First-principles data

At the rev-vdW-DF2 level, indium substituting for zirconium (InZr) in S3SeTiZr [P3m1, trigonal] (sublattice concentration 1/4) shows a lattice constant a of 3.565 Å, a lattice constant c of 11.62 Å, a mean distance from the doped site to its 6 nearest neighbours of 2.613 Å and a change in volume per atom of -0.118 %.